Within r²SCAN+rVV10, CuAu3Te4 (P-43m) is found to have a cell volume per atom of 28 Å³ per atom.
Within r²SCAN, triclinic BaCo4N2 (P-1, #2) (remark: the magnetic order is undecided) is found to have a magnetic moment per atom of 1.1 μB per atom.
Within r²SCAN, tetragonal Fe5GdHf4 (P4/mmm, #123) is found to have a formation energy from the elements of 0.0 eV per atom.
monoclinic As2LaTi (P2/m, #10) was studied in r²SCAN+rVV10, where its calculated density equals 6.11 g/cc, its energy relative to the most stable decomposition products equals 120 meV per atom, its atomisation energy per atom equals 5.16 eV per atom and its DOS(EF) equals 0.42 per eV per atom.